Calculated properties

BaBiAsO6 (P312) by MS-PBEl => volume per atom 16.0 Å³/atom
In₂Ga₃As₄Sb (Cm) by MACE-MPA-0 (machine-learned potential) => volume per atom 27.2 Å³/atom